DFT results

Sc2Pt3Si2 in Pbam by DFT-r2SCAN => permittivity at 633 nm (ε1) 17, permittivity at 633 nm (ε2) 25
Y2Ni2Sn3 in Cmcm by DFT-r2SCAN => permittivity at 633 nm (ε1) 2.1, permittivity at 633 nm (ε2) 18
Mg6NiIn2 in P-62m by DFT-r2SCAN => permittivity at 633 nm (ε1) -20, permittivity at 633 nm (ε2) 30
Ta3Sn in Pm-3n by DFT-r2SCAN => permittivity at 633 nm (ε1) 4.7, permittivity at 633 nm (ε2) 28
Hg2UCl5 in I4/mmm by r2SCAN+rVV10 => permittivity at 633 nm (ε1) 1.6, permittivity at 633 nm (ε2) 0.19
La21Mn8Sn7C12 in Fm-3m by DFT-r2SCAN => permittivity at 633 nm (ε1) 3.4, permittivity at 633 nm (ε2) 15
Pd2Zn6Al in C2/m by DFT-r2SCAN => permittivity at 633 nm (ε1) -7.6, permittivity at 633 nm (ε2) 19
Sr2CaAl9 in R-3m by DFT-r2SCAN => permittivity at 633 nm (ε1) -11, permittivity at 633 nm (ε2) 26
Ag3In3Ga8 in Immm by DFT-r2SCAN => permittivity at 633 nm (ε1) -34, permittivity at 633 nm (ε2) 30
Zr5Ru6Zn in Immm by DFT-r2SCAN => permittivity at 633 nm (ε1) 9.2, permittivity at 633 nm (ε2) 21
TaCoAl in P-62m by DFT-r2SCAN => permittivity at 633 nm (ε1) 7.8, permittivity at 633 nm (ε2) 31
Sr2CaSnN in P4/mmm by r2SCAN+rVV10 => permittivity at 633 nm (ε1) 5.0, permittivity at 633 nm (ε2) 1.9
ScNiAu2 in I-4m2 by DFT-r2SCAN => permittivity at 633 nm (ε1) 4.7, permittivity at 633 nm (ε2) 28
Sc2ZrIr2 in P-3m1 by DFT-r2SCAN => permittivity at 633 nm (ε1) 12, permittivity at 633 nm (ε2) 24
Mn2WSi in Fm-3m by DFT-r2SCAN => permittivity at 633 nm (ε1) 44, permittivity at 633 nm (ε2) 37
Zr2VMn3 in R-3m by DFT-r2SCAN => permittivity at 633 nm (ε1) 4.4, permittivity at 633 nm (ε2) 23
Cu4Au3Zn in Immm by DFT-r2SCAN => permittivity at 633 nm (ε1) -13, permittivity at 633 nm (ε2) 7.2
Pd5Si in Cmcm by DFT-r2SCAN => permittivity at 633 nm (ε1) -9.2, permittivity at 633 nm (ε2) 19
Pd8ZnSb2 in C2/m by DFT-r2SCAN => permittivity at 633 nm (ε1) -4.7, permittivity at 633 nm (ε2) 19
LiCoGe in P4/nmm by DFT-r2SCAN => permittivity at 633 nm (ε1) -2.7, permittivity at 633 nm (ε2) 19
Ca6Au5Ga in Immm by DFT-r2SCAN => permittivity at 633 nm (ε1) -8.1, permittivity at 633 nm (ε2) 3.5
ScZrMnCo3 in R3m by DFT-r2SCAN => permittivity at 633 nm (ε1) -0.04, permittivity at 633 nm (ε2) 28
CoCu in R-3m by DFT-r2SCAN => permittivity at 633 nm (ε1) -13, permittivity at 633 nm (ε2) 19
BaMg2RuGa in P4/mmm by DFT-r2SCAN => permittivity at 633 nm (ε1) 5.7, permittivity at 633 nm (ε2) 6.9
Pt4Cu2In2B in I4/mmm by DFT-r2SCAN => permittivity at 633 nm (ε1) 2.6, permittivity at 633 nm (ε2) 15
CaAu2Al2 in I4/mmm by DFT-r2SCAN => permittivity at 633 nm (ε1) -14, permittivity at 633 nm (ε2) 12
Ba2AuIn4Ge3 in P-4m2 by DFT-r2SCAN => permittivity at 633 nm (ε1) -0.74, permittivity at 633 nm (ε2) 20
Ba2Pd2Ga in C2/c by DFT-r2SCAN => permittivity at 633 nm (ε1) -3.9, permittivity at 633 nm (ε2) 15
HfTaCr4 in F-43m by DFT-r2SCAN => permittivity at 633 nm (ε1) 2.9, permittivity at 633 nm (ε2) 50
SrMgAl4 in P6/mmm by DFT-r2SCAN => permittivity at 633 nm (ε1) -8.6, permittivity at 633 nm (ε2) 25
CuAuAl2 in Pmm2 by DFT-r2SCAN => permittivity at 633 nm (ε1) -16, permittivity at 633 nm (ε2) 27
Y2Pt4InSn3 in P-4m2 by DFT-r2SCAN => permittivity at 633 nm (ε1) -2.1, permittivity at 633 nm (ε2) 11